crystal, system, theory, remark, result
non-crystalline SiO2 with 4.1 surface OH per nm², "reaction O-H* + O-TiBr3* → (O)2TiBr2* + HBr (later ligand exchange; following O-H* + TiBr4 → O-TiBr3* + HBr; the grafted Ti is bonded to one O and one OH of the surface), in-plane supercell area 1.45 nm²", ωB97M-V//r2SCAN+rVV10, r2SCAN+rVV10 missed its lab check on barriers; one patch of a glass that a learned potential made, activation barrier 0.73 eV; reverse barrier (from the adsorbed products) 0.51 eV
β-Si3N4(0001) surface with 6.0 NH2/nm² and 6.0 NH/nm², "reaction Ta-N-H* + TiCl4 → Ta-N-TiCl3* + HCl (next cycle's ligand exchange; following N-H* + TaCl5 → N-TaCl4* + HCl and then N-TaCl4* + NH3 → N-TaCl3(NH2)* + HCl and then N-TaCl3(NH2)* + NH3 → N-TaCl2(NH2)2* + HCl and then N-TaCl2(NH2)2* + NH3 → N-TaCl(NH2)3* + HCl and then N-TaCl(NH2)3* + NH3 → N-Ta(NH2)4* + HCl; the grafted Ta is bonded to one NH of the surface), A_cell = 1.50 nm²", r2SCAN+rVV10, this method missed its lab check on barriers; a higher saddle may lie on the way; the saddle covers only a later part of the step, "activation barrier (from the start of the path) 1.30 eV; transition-state energy (relative to the separated reactants) -0.87 eV; overall barrier (largest rise from any state to a later one, desorption included) 1.68 eV"
H-Ge(111) surface with each top Ge atom singly terminated, "etch step (*Ge)GeH3 + HCl(g) → *GeH + GeH3Cl(g) (HCl breaking the last Ge-Ge back bond), A_cell = 1.25 nm²", rev-vdW-DF2//r2SCAN+rVV10, r2SCAN+rVV10 missed its lab check on barriers, "activation barrier (from the adsorbed state) 1.43 eV; transition-state energy (relative to the separated reactants) 1.31 eV; reverse barrier (from the adsorbed products) 1.54 eV; overall barrier (largest rise from any state to a later one, desorption included) 1.43 eV"
"Si(110), with one H on each top Si atom", "etch step (*Si)(*SiH)2Si• + CH2F2(g) → (*Si)(*SiH)2SiF + CH2F(g) (the dangling bond taking F from CH2F2), 1.25 nm² cell", RPBE//r2SCAN+rVV10, r2SCAN+rVV10 missed its lab check on barriers; semilocal DFT tends to lower or remove radicals' barriers, "activation barrier (from the adsorbed state) 0.93 eV; transition-state energy (relative to the separated reactants) 1.02 eV; reverse barrier (from the adsorbed products) 1.40 eV; overall barrier (largest rise from any state to a later one, desorption included) 1.02 eV"